Computed values

low-density non-crystalline InGaZnO$_4$ (mass density 4.75 g/cm³), O atom (bonded to 1 In, 1 Ga and 1 Zn at 1.88 to 2.07 Å), defect-free, melt-quenched sample 8 by DFT-r2SCAN (remark: such values missed their lab check; a learned potential made the glass) → quadrupole coupling C_Q of ¹⁷O 5.37 MHz, field-gradient asymmetry η 0.29